DFT results

With DFT-PBEsol, we obtain for ScZr5GeN2Te [Pmmn] a density of 7.12 g/cm³, an energy above competing phases of 30 meV/atom and a states at Fermi level of 0.39 per eV per atom.

Calculations on BaNiC2 [P4/mmm] with DFT-r2SCAN yield a density of 4.31 g/cm³, a cohesive energy of 5.60 eV/atom and a states at Fermi level of 0.131 per eV per atom.

Calculations on Pt$_{5}$Ge [P$\bar{3}$m1] with r2SCAN+rVV10 yield a density of 19.21 g/cm³, a cohesive energy of 5.87 eV/atom and a states at Fermi level of 0.833 per eV per atom.

Calculations on NaCa$_{3}$Zr$_{4}$N$_{8}$ [R$\bar{3}$m] with DFT-r2SCAN yield a density of 4.86 g/cm³, an energy above competing phases of 71 meV/atom, a cohesive energy of 5.84 eV/atom and a states at Fermi level of 0.26 per eV per atom.